Computed values

crystal & system & functional & remark & result \\
\hline
gaseous RhFCl2⁺ & quartet, cation of: dichlorofluororhodium & ωB97X-D3(BJ) & a ground state's spin is unsure & lowest Hirshfeld spin population on a single Cl atom 0.45; maximum Hirshfeld N$_α$ − N$_β$ on one Cl atom 0.52 \\
added Ga atom in a-SiCN:H (H content 39 at.%) & q = +2, ensemble mean over amorphous models, lowest-energy site in each & r²SCAN & this method missed its lab check; the glass is a bond-switching model; charge or spin leaves the guest in some cells & NN distance around Ga 2.04 Å \\
freestanding ($\bar{1}$11)-oriented monoclinic Hf$_{0.5}$Zr$_{0.5}$O$_2$ (P21/c) thin film with a thickness of 5 cation layers & Hf/Zr alternating plane by plane, after adsorption of 6 H$_2$O per side per 44 Å² cell & r2SCAN+rVV10 & not checked against measurements; some molecules are loosely bound and turn easily; sensitive to the arrangement of H & average bond length d of OH with 2 cation neighbors on the higher-vacuum-level side 2.21 Å; mean QTAIM charge of OH bonded to 2 cations at the surface with the higher vacuum energy level -0.70 e; mean Bader charge of H2O bound to no cations (at the face with the higher vacuum level) -0.01 e; average bond length d of H$_2$O with 1 cation neighbor on the higher-vacuum-level side 2.30 Å; average Bader charge of H$_2$O bonded to 1 cation on the surface with the higher vacuum level 0.00 e \\
adsorbed C$_2$H$_6$ on Ru(0001) & - & optB88-vdW//rev-vdW-DF2 & the same calculation in rev-vdW-DF2 missed its lab check on binding energies & ΔG$_{ads}$ (harmonic approximation, 200 °C, 10 Pa) 0.65 eV; ΔG$_{ads}$ (harmonic approximation, 300 °C, 10 Pa) 0.84 eV; ΔG$_{ads}$ (harmonic approximation, 400 °C, 10 Pa) 1.04 eV \\